Simulation summary

transition-state theory on rev-vdW-DF2//r2SCAN+rVV10 gives the reaction GeH3SiH3(g) + H* → SiH3* + GeH4(g) (exchange with a surface group; the molecule's Si atom gives one of its own H atoms to the leaving group, and takes the surface's) at a surface Si atom on hydrogen-terminated Si(110) surface (slab area 1.25 nm² per cell) (remark: not checked against measurements) a log10 of the rate of crossing the barrier in s⁻¹ (from the gas at 1 Torr, per free site, 400 °C) of -9.3, a log10 of the rate of crossing the barrier in s⁻¹ (from the gas at 1 Torr, per free site, 600 °C) of -6.5, a log10 of the rate of crossing the barrier in s⁻¹ (from the gas at 1 Torr, per free site, 800 °C) of -4.7, a log10 of the rate of crossing the barrier in s⁻¹ (from the gas at 1 Torr, per free site, 1000 °C) of -3.4, a log10 of the rate constant of crossing the barrier in s⁻¹ (from the adsorbed state, 400 °C) of -0.8 and a log10 of the rate constant of crossing the barrier in s⁻¹ (from the adsorbed state, 600 °C) of 2.3.